crystal, symmetry, case, functional, remark, result
hexagonal AlN, P63mc, "Mg on Al's site at the perfect basal screw dislocation, Burgers vector 1/3⟨11-20⟩, line along ⟨11-20⟩, core structure: shuffle set, in the middle of a six-membered ring, one defect per 12.4 Å of line", dielectric-dependent r2SCAN hybrid on r2SCAN geometries, the same calculation in r2SCAN missed its lab check in Si, "segregation energy to the dislocation for charge state -1, sign chosen so that positive means attraction 0.95 eV"
amorphous In-Ga-Zn oxide (In:Ga:Zn = 1:2:1), -, "Ga atom (neighbours O at 1.80, 1.83 and 1.85 Å; H at 1.65 Å; nearest metal Ga at 2.84 Å; 1.65 Å from the defect) at an O vacancy holding one H (charge 0; as H on metal; the missing O was bonded to 2 Ga and 1 Zn; nearest metals Zn at 1.7 Å, Ga at 1.9 Å, Ga at 1.9 Å, Ga at 3.1 Å and Zn at 3.3 Å)", LAK on r2SCAN geometries, not checked against measurements; a learned potential made the glass; it may ionize in a larger cell; the isotropic part lacks core polarization; this form is never the stable one in HSE06, isotropic component of the ⁶⁹Ga hyperfine coupling tensor 443 MHz; smallest-magnitude principal component of the ⁶⁹Ga HFC tensor 417 MHz; ⁶⁹Ga hyperfine coupling Ayy (intermediate-magnitude principal value) 417 MHz; largest-magnitude ⁶⁹Ga A-tensor principal component 494 MHz
Hf-O cleavage by aqueous HO2⁻ (O-O bond preserved) in a Hf(OH)3-OHf(OH)3 cluster representing HfO2, -, "3 further explicit waters, etchant at 1 mol/L, a path on which the metal first binds the new group", PBE0-D3(BJ)/SMD//B3LYP-D4, "this method missed its lab check; includes the metal's uptake of water; the metal may hold too few waters; forms with a further bridge, which can be much lower, were left out", "G(INT3) − G(separated reactants) at 25 °C with the bond intact and a new non-water group bound to the metal -123.5 kJ mol⁻¹; ΔG_TS4 relative to the sum of the isolated reactants (Hf-O scission, T = 25 °C) -86.8 kJ mol⁻¹; ΔG(separated reactants → product complex) at 25 °C -101.4 kJ mol⁻¹"
alpha-quartz SiO2, P3221, "Zr_Si-Zr_Si complex, net spin 0 μB at charge 0 and 1 μB at charge -1, in a metastable form at charge -1", r²SCAN, "the same atoms are lower as another defect; the pair isn't bound at some charges; one vibration describes it poorly; such barriers missed their lab check, and real ones can be far lower", "height of the crossing point above the initial-state minimum in the configuration coordinate diagram, electron capture at q = 0 0.31 eV"
monoclinic ZrO2, P21/c, "vacancy on Zr's site, charge -4", PBEsol (partly with r2SCAN force constants) + T-matrix, not checked against measurements; the defect's scattering is probably a little low; a charged defect's resonance can depend on the cell's size; the change in the bonds probably reaches beyond the atoms calculated; the host's anharmonic force constants fit less well than usual; a lower structure may have been missed; this charge state may not be the stable one, "minimum resonant phonon-scattering frequency, sharp or broad, from the phase shifts δ(ω) 2.4 THz"
monoclinic HfO2, -, "Nb_Hf-H_i complex, in its lowest form at each charge", HSE06, the supercell may bias an open shell's anisotropy; not checked against measurements, "change in defect formation energy at -1.5% volumetric strain under hydrostatic deformation, charge state +1, Fermi level at the VBM -32 meV; change in defect formation energy at +1.5% volumetric strain under hydrostatic deformation, charge state +1, Fermi level at the VBM 7 meV; formation enthalpy change of the defect in charge state +1 with -2% equibiaxial strain in the (001) plane, Fermi energy at the valence-band edge -30 meV; formation enthalpy change of the defect in charge state +1 with +2% equibiaxial strain in the (001) plane, Fermi energy at the valence-band edge -27 meV; ΔEf (q = +1, EF = E_VBM) at -1% strain under uniaxial stress along [100] -23 meV; ΔEf (q = +1, EF = E_VBM) at +1% strain under uniaxial stress along [100] 16 meV"
"H_i defect in amorphous In-Sn-Zn oxide, cation ratio In:Sn:Zn = 4:1:1", -, mean over samples, HISS + transition-state theory with r2SCAN prefactors, "a learned potential made the glass; the activation energy is too high, to judge by measurements on In-Ga-Zn oxides", "Arrhenius activation energy of the defect diffusivity (q = +1, 100–400 °C) 1.37 eV"
hexagonal La2O3, P-3m1, "Si on La's site next to Zr on La's site, charge +2, C1 but nearly Cs symmetry, local vibrational mode: the highest of 4 found about its light atoms, mainly a stretch of O-Si", PBEsol at r2SCAN's lattice, "its lab check passed, but had no case like this", ω_harm 858 cm^-1